First-principles data

Calculations on Ca1 Cu1 Ge2 O6 [C2/c, #15] with HSE06 yield a calculated least direct gap of 3.60 eV.

Calculations on Rb4AsBr [C2/c] with HSE06 yield a calculated least direct gap of 0.49 eV, a calculated band gap with spin-orbit coupling of 0.27 eV and a calculated least direct gap with spin-orbit coupling of 0.46 eV.

Calculations on O8 Se2 Sr1 Tl2 [R-3m, #166] with GW (G0W0@r2SCAN) yield a calculated least direct gap of 6.74 eV, a quasiparticle weight at valence top of 0.80, a quasiparticle weight at conduction bottom of 0.83, a calculated band gap with spin-orbit coupling of 6.37 eV and a calculated least direct gap with spin-orbit coupling of 6.67 eV.

Calculations on KDyO2 [R-3m] with HSE06 (remark: 4f levels left out) yield a calculated least direct gap of 5.66 eV.